Calculated properties

Within GGA-PBEsol, tetragonal intermetallic Ir3Co4Rh (space group P4mm) (P = 6 GPa) is found to have a calculated electronic band gap of 0.00 eV.